DFT results

intermetallic La₁₂Ni₂Sn₃ (#139) by r²SCAN => density 6.63 g/cm³, energy above competing phases 59 meV/atom, cohesive energy 4.31 eV/atom, states at Fermi level 0.95 per eV per atom
Rb2MgSiS4 (I-42m) by r²SCAN+rVV10 (remark: with a line 90% as strong at 352 cm⁻¹) => strongest infrared line 486 cm⁻¹
sodium gadolinium copper iodide NaGdCuI₅ (#5) by r²SCAN => volume 37.6 Å³ per atom
intermetallic ZrCu₂Al₃ (#191) by r²SCAN => volume 15.3 Å³ per atom